First-principles data

| formula | case | method | remark | integrated s spin density within the atom's PAW sphere [electrons] | on-site p spin magnetisation within the PAW radius [electrons] | d-projected spin population within the atomic PAW sphere [electrons] |
|---|---|---|---|---|---|---|
| reduced-density amorphous InGaZnO4 (ρ = 5.24 g cm⁻³) | Zn atom (neighbours O at 1.97, 1.99 and 1.99 Å; nearest metal Ga at 2.89 Å; 1.75 Å from the defect) at an O vacancy with one H 2.5 Å away (charge 0; as H on metal; the missing O was bonded to 1 Ga and 2 Zn; the metals nearest to the vacant site are Ga at 1.7 Å, Zn at 1.8 Å, Zn at 2.2 Å, Ga at 3.5 Å and Zn at 3.6 Å) | HSE06 on r2SCAN geometries | a learned potential made the glass; this form is never the stable one in HSE06 | 0.064 | 0.053 | 0.003 |
| amorphous In-Ga-Zn-O (In:Ga:Zn = 1:3:6) | In atom (neighbours O at 2.06, 2.11, 2.16, 2.17 and 2.33 Å; nearest metal Ga at 3.11 Å; 4.69 Å from the defect) at an O vacancy holding one H (charge 0; as H on metal; the missing O was bonded to 2 Ga and 2 Zn; nearest metals Zn at 2.0 Å, Zn at 2.1 Å, Ga at 2.1 Å, Ga at 2.3 Å and Zn at 3.1 Å) | r2SCAN | a learned potential made the glass; this form is never the stable one in HSE06 | 0.004 | 0.003 | 0.001 |